Calculations on Mg<sub>2</sub>MoO<sub>4</sub> (magnesium molybdenum oxide) in P4<sub>1</sub>22 with r2SCAN+U shifted to the HSE06 gap yield a theoretical energy difference ΔE (absorption onset minus band gap) of 0.23 eV, a lowest photon energy with direct absorption coefficient α<sub>dir</sub> ≥ 10 μm⁻¹ of 3.97 eV, a 589 nm absorption coefficient due to k-conserving transitions of 1.1 per μm and an ideal solar cell efficiency η (thickness L = 0.5 μm, direct absorption) of 8.8 %.
With r2SCAN shifted to the HSE06 gap, we obtain for SrYCuSe<sub>2</sub>S in Cmcm a theoretical energy difference ΔE (absorption onset minus band gap) of 0.75 eV, a lowest photon energy with direct absorption coefficient α<sub>dir</sub> ≥ 10 μm⁻¹ of 3.65 eV, a 589 nm absorption coefficient due to k-conserving transitions of 0.00 per μm and an ideal solar cell efficiency η (thickness L = 0.5 μm, direct absorption) of 7.0 %.
Calculations on CaRhTeO6 in P-31c with r2SCAN shifted to the HSE06 gap yield a theoretical energy difference ΔE (absorption onset minus band gap) of 0.15 eV, a lowest photon energy with direct absorption coefficient α<sub>dir</sub> ≥ 10 μm⁻¹ of 1.91 eV, a 589 nm absorption coefficient due to k-conserving transitions of 29 per μm and an ideal solar cell efficiency η (thickness L = 0.5 μm, direct absorption) of 18.5 %.
With r2SCAN shifted to the HSE06 gap+SOC, we obtain for LiBaBiSe<sub>3</sub> (lithium barium bismuth selenide) in P2<sub>1</sub>/m a theoretical energy difference ΔE (absorption onset minus band gap) of 0.05 eV, a lowest photon energy with direct absorption coefficient α<sub>dir</sub> ≥ 10 μm⁻¹ of 2.03 eV, a 589 nm absorption coefficient due to k-conserving transitions of 15 per μm and an ideal solar cell efficiency η (thickness L = 0.5 μm, direct absorption) of 29.4 %.
With r2SCAN shifted to the HSE06 gap+SOC, we obtain for CsAu<sub>3</sub>S<sub>2</sub> (cesium gold sulfide) in P-3m1 a theoretical energy difference ΔE (absorption onset minus band gap) of 0.05 eV, a lowest photon energy with direct absorption coefficient α<sub>dir</sub> ≥ 10 μm⁻¹ of 3.03 eV, a 589 nm absorption coefficient due to k-conserving transitions of 0.00 per μm and an ideal solar cell efficiency η (thickness L = 0.5 μm, direct absorption) of 12.7 %.
With r2SCAN+rVV10 shifted to the HSE06 gap, we obtain for Tl<sub>6</sub>I<sub>5</sub>Br in C2/m a theoretical energy difference ΔE (absorption onset minus band gap) of 0.09 eV, a lowest photon energy with direct absorption coefficient α<sub>dir</sub> ≥ 10 μm⁻¹ of 3.48 eV, a 589 nm absorption coefficient due to k-conserving transitions of 0.00 per μm and an ideal solar cell efficiency η (thickness L = 0.5 μm, direct absorption) of 8.7 %.
With r2SCAN shifted to the HSE06 gap, we obtain for LiY<sub>2</sub>AgSe<sub>4</sub> (lithium yttrium silver selenide) in P2/m a theoretical energy difference ΔE (absorption onset minus band gap) of 0.60 eV, a lowest photon energy with direct absorption coefficient α<sub>dir</sub> ≥ 10 μm⁻¹ of 3.28 eV, a 589 nm absorption coefficient due to k-conserving transitions of 0.00 per μm and an ideal solar cell efficiency η (thickness L = 0.5 μm, direct absorption) of 4.7 %.
With r2SCAN shifted to the HSE06 gap, we obtain for BaCoCm<sub>2</sub>S<sub>5</sub> in I4/mcm a theoretical energy difference ΔE (absorption onset minus band gap) of 0.33 eV, a lowest photon energy with direct absorption coefficient α<sub>dir</sub> ≥ 10 μm⁻¹ of 2.49 eV, a 589 nm absorption coefficient due to k-conserving transitions of 0.024 per μm and an ideal solar cell efficiency η (thickness L = 0.5 μm, direct absorption) of 14.7 %.
With r2SCAN shifted to the HSE06 gap, we obtain for Ra2Cu2NpS5 in C2/m a theoretical energy difference ΔE (absorption onset minus band gap) of 0.35 eV, a lowest photon energy with direct absorption coefficient α<sub>dir</sub> ≥ 10 μm⁻¹ of 2.06 eV, a 589 nm absorption coefficient due to k-conserving transitions of 10 per μm and an ideal solar cell efficiency η (thickness L = 0.5 μm, direct absorption) of 19.4 %.
Calculations on Ce1 Cl6 Tl2 in P2₁/c with r2SCAN+rVV10 shifted to the HSE06 gap yield a theoretical energy difference ΔE (absorption onset minus band gap) of 0.22 eV, a lowest photon energy with direct absorption coefficient α<sub>dir</sub> ≥ 10 μm⁻¹ of 3.53 eV, a 589 nm absorption coefficient due to k-conserving transitions of 0.00 per μm and an ideal solar cell efficiency η (thickness L = 0.5 μm, direct absorption) of 7.3 %.
With r2SCAN shifted to the HSE06 gap, we obtain for HgBeS<sub>2</sub> (mercury beryllium sulfide) in Cm a theoretical energy difference ΔE (absorption onset minus band gap) of 0.11 eV, a lowest photon energy with direct absorption coefficient α<sub>dir</sub> ≥ 10 μm⁻¹ of 3.22 eV, a 589 nm absorption coefficient due to k-conserving transitions of 0.49 per μm and an ideal solar cell efficiency η (thickness L = 0.5 μm, direct absorption) of 17.4 %.
Calculations on intermetallic CsRb<sub>3</sub>Hg<sub>2</sub>Pb<sub>2</sub> in Pm with r2SCAN shifted to the HSE06 gap+SOC yield a theoretical energy difference ΔE (absorption onset minus band gap) of 0.24 eV, a lowest photon energy with direct absorption coefficient α<sub>dir</sub> ≥ 10 μm⁻¹ of 1.25 eV, a 589 nm absorption coefficient due to k-conserving transitions of 66 per μm and an ideal solar cell efficiency η (thickness L = 0.5 μm, direct absorption) of 12.9 %.
Calculations on Ti2Pt2AlSb in I-42d with r2SCAN shifted to the HSE06 gap yield a theoretical energy difference ΔE (absorption onset minus band gap) of 0.25 eV, a lowest photon energy with direct absorption coefficient α<sub>dir</sub> ≥ 10 μm⁻¹ of 2.01 eV, a 589 nm absorption coefficient due to k-conserving transitions of 14 per μm and an ideal solar cell efficiency η (thickness L = 0.5 μm, direct absorption) of 23.1 %.
Calculations on Cs<sub>2</sub>Am(AsO<sub>4</sub>)<sub>2</sub> in I4<sub>1</sub>/amd with r2SCAN shifted to the HSE06 gap yield a theoretical energy difference ΔE (absorption onset minus band gap) of 0.02 eV, a lowest photon energy with direct absorption coefficient α<sub>dir</sub> ≥ 10 μm⁻¹ of 2.07 eV, a 589 nm absorption coefficient due to k-conserving transitions of 15 per μm and an ideal solar cell efficiency η (thickness L = 0.5 μm, direct absorption) of 22.1 %.
Calculations on V<sub>9</sub>Te<sub>8</sub> (vanadium telluride) in P1 with r2SCAN shifted to the HSE06 gap yield a theoretical energy difference ΔE (absorption onset minus band gap) of 0.05 eV, a lowest photon energy with direct absorption coefficient α<sub>dir</sub> ≥ 10 μm⁻¹ of 1.56 eV, a 589 nm absorption coefficient due to k-conserving transitions of 31 per μm and an ideal solar cell efficiency η (thickness L = 0.5 μm, direct absorption) of 25.9 %.
With r2SCAN+rVV10 shifted to the HSE06 gap, we obtain for Na<sub>2</sub>AgOsCl<sub>8</sub> (sodium silver osmium chloride) in P2/m a theoretical energy difference ΔE (absorption onset minus band gap) of 0.01 eV, a lowest photon energy with direct absorption coefficient α<sub>dir</sub> ≥ 10 μm⁻¹ of 0.49 eV, a 589 nm absorption coefficient due to k-conserving transitions of 5.1 per μm and an ideal solar cell efficiency η (thickness L = 0.5 μm, direct absorption) of 10.4 %.
With r2SCAN+rVV10 shifted to the HSE06 gap, we obtain for Ba<sub>6</sub>BiSb<sub>2</sub>As in P2<sub>1</sub>/c a theoretical energy difference ΔE (absorption onset minus band gap) of 0.17 eV, a lowest photon energy with direct absorption coefficient α<sub>dir</sub> ≥ 10 μm⁻¹ of 1.83 eV, a 589 nm absorption coefficient due to k-conserving transitions of 23 per μm and an ideal solar cell efficiency η (thickness L = 0.5 μm, direct absorption) of 28.5 %.
Calculations on Sr4NpN5 in I4 with r2SCAN shifted to the HSE06 gap yield a theoretical energy difference ΔE (absorption onset minus band gap) of 0.32 eV, a lowest photon energy with direct absorption coefficient α<sub>dir</sub> ≥ 10 μm⁻¹ of 3.14 eV, a 589 nm absorption coefficient due to k-conserving transitions of 0.00 per μm and an ideal solar cell efficiency η (thickness L = 0.5 μm, direct absorption) of 8.6 %.
Calculations on LiTi<sub>3</sub>Cl<sub>8</sub> (lithium titanium chloride) in Cm with r2SCAN+U+rVV10 shifted to the HSE06 gap yield a theoretical energy difference ΔE (absorption onset minus band gap) of 0.24 eV, a lowest photon energy with direct absorption coefficient α<sub>dir</sub> ≥ 10 μm⁻¹ of 1.06 eV, a 589 nm absorption coefficient due to k-conserving transitions of 0.17 per μm and an ideal solar cell efficiency η (thickness L = 0.5 μm, direct absorption) of 18.0 %.
Calculations on PbHSe in P2<sub>1</sub>/c with r2SCAN+rVV10 shifted to the HSE06 gap yield a theoretical energy difference ΔE (absorption onset minus band gap) of 0.02 eV, a lowest photon energy with direct absorption coefficient α<sub>dir</sub> ≥ 10 μm⁻¹ of 2.26 eV and an ideal solar cell efficiency η (thickness L = 0.5 μm, direct absorption) of 26.3 %.
Calculations on MgNb<sub>2</sub>O<sub>4</sub> (magnesium niobium oxide) in Pbcm with r2SCAN shifted to the HSE06 gap yield a theoretical energy difference ΔE (absorption onset minus band gap) of 0.40 eV, a lowest photon energy with direct absorption coefficient α<sub>dir</sub> ≥ 10 μm⁻¹ of 2.66 eV, a 589 nm absorption coefficient due to k-conserving transitions of 0.00 per μm and an ideal solar cell efficiency η (thickness L = 0.5 μm, direct absorption) of 11.7 %.
With r2SCAN+rVV10 shifted to the HSE06 gap, we obtain for RbAs (rubidium arsenide) in P2<sub>1</sub>2<sub>1</sub>2<sub>1</sub> a theoretical energy difference ΔE (absorption onset minus band gap) of 0.02 eV, a lowest photon energy with direct absorption coefficient α<sub>dir</sub> ≥ 10 μm⁻¹ of 1.83 eV, a 589 nm absorption coefficient due to k-conserving transitions of 9.7 per μm and an ideal solar cell efficiency η (thickness L = 0.5 μm, direct absorption) of 32.3 %.
Calculations on CsMn<sub>4</sub>As<sub>3</sub> (cesium manganese arsenide) in P4/mmm with r2SCAN shifted to the HSE06 gap yield a theoretical energy difference ΔE (absorption onset minus band gap) of 0.01 eV, a lowest photon energy with direct absorption coefficient α<sub>dir</sub> ≥ 10 μm⁻¹ of 2.00 eV, a 589 nm absorption coefficient due to k-conserving transitions of 15 per μm and an ideal solar cell efficiency η (thickness L = 0.5 μm, direct absorption) of 32.3 %.
With r2SCAN+rVV10 shifted to the HSE06 gap, we obtain for RbSmS<sub>4</sub> (rubidium samarium sulfide) in P4/nbm (remark: 4f levels left out) a theoretical energy difference ΔE (absorption onset minus band gap) of 1.16 eV, a lowest photon energy with direct absorption coefficient α<sub>dir</sub> ≥ 10 μm⁻¹ of 3.70 eV, a 589 nm absorption coefficient due to k-conserving transitions of 0.00 per μm and an ideal solar cell efficiency η (thickness L = 0.5 μm, direct absorption) of 2.7 %.
Calculations on Li<sub>2</sub>HfTiRh<sub>2</sub>Ge<sub>2</sub> in P-4m2 with r2SCAN shifted to the HSE06 gap yield a theoretical energy difference ΔE (absorption onset minus band gap) of 0.35 eV, a lowest photon energy with direct absorption coefficient α<sub>dir</sub> ≥ 10 μm⁻¹ of 2.37 eV, a 589 nm absorption coefficient due to k-conserving transitions of 0.00 per μm and an ideal solar cell efficiency η (thickness L = 0.5 μm, direct absorption) of 15.0 %.
With r2SCAN+rVV10 shifted to the HSE06 gap, we obtain for Sc<sub>7</sub>BBr<sub>12</sub> in R-3 a theoretical energy difference ΔE (absorption onset minus band gap) of 0.07 eV, a lowest photon energy with direct absorption coefficient α<sub>dir</sub> ≥ 10 μm⁻¹ of 0.90 eV, a 589 nm absorption coefficient due to k-conserving transitions of 9.8 per μm and an ideal solar cell efficiency η (thickness L = 0.5 μm, direct absorption) of 23.8 %.
Calculations on TlCaFe2Br8 in P1 with r2SCAN+U+rVV10 shifted to the HSE06 gap yield a theoretical energy difference ΔE (absorption onset minus band gap) of 0.93 eV, a lowest photon energy with direct absorption coefficient α<sub>dir</sub> ≥ 10 μm⁻¹ of 3.29 eV, a 589 nm absorption coefficient due to k-conserving transitions of 0.00 per μm and an ideal solar cell efficiency η (thickness L = 0.5 μm, direct absorption) of 7.6 %.
Calculations on Tl<sub>3</sub>PdF<sub>6</sub> (thallium palladium fluoride) in I4/m with r2SCAN shifted to the HSE06 gap yield a theoretical energy difference ΔE (absorption onset minus band gap) of 0.13 eV, a lowest photon energy with direct absorption coefficient α<sub>dir</sub> ≥ 10 μm⁻¹ of 2.71 eV, a 589 nm absorption coefficient due to k-conserving transitions of 0.91 per μm and an ideal solar cell efficiency η (thickness L = 0.5 μm, direct absorption) of 18.5 %.
Calculations on K<sub>4</sub>VP<sub>2</sub>S<sub>9</sub> in Pna2<sub>1</sub> with r2SCAN+rVV10 shifted to the HSE06 gap yield a theoretical energy difference ΔE (absorption onset minus band gap) of 0.30 eV, a lowest photon energy with direct absorption coefficient α<sub>dir</sub> ≥ 10 μm⁻¹ of 3.54 eV, a 589 nm absorption coefficient due to k-conserving transitions of 0.00 per μm and an ideal solar cell efficiency η (thickness L = 0.5 μm, direct absorption) of 9.9 %.
Calculations on NdEr<sub>3</sub>S<sub>6</sub> (neodymium erbium sulfide) in P2<sub>1</sub>/m with r2SCAN shifted to the HSE06 gap (remark: 4f levels left out) yield a theoretical energy difference ΔE (absorption onset minus band gap) of 0.68 eV, a lowest photon energy with direct absorption coefficient α<sub>dir</sub> ≥ 10 μm⁻¹ of 3.84 eV, a 589 nm absorption coefficient due to k-conserving transitions of 0.047 per μm and an ideal solar cell efficiency η (thickness L = 0.5 μm, direct absorption) of 10.0 %.
With r2SCAN+U shifted to the HSE06 gap, we obtain for NiCr<sub>5</sub>O<sub>9</sub> (nickel chromium oxide) in P-3 a theoretical energy difference ΔE (absorption onset minus band gap) of 0.07 eV, a lowest photon energy with direct absorption coefficient α<sub>dir</sub> ≥ 10 μm⁻¹ of 2.25 eV, a 589 nm absorption coefficient due to k-conserving transitions of 4.4 per μm and an ideal solar cell efficiency η (thickness L = 0.5 μm, direct absorption) of 25.7 %.
With r2SCAN+rVV10 shifted to the HSE06 gap, we obtain for Nb<sub>2</sub>SiTe<sub>4</sub> in P-1 a theoretical energy difference ΔE (absorption onset minus band gap) of 0.28 eV, a lowest photon energy with direct absorption coefficient α<sub>dir</sub> ≥ 10 μm⁻¹ of 1.21 eV, a 589 nm absorption coefficient due to k-conserving transitions of 28 per μm and an ideal solar cell efficiency η (thickness L = 0.5 μm, direct absorption) of 7.3 %.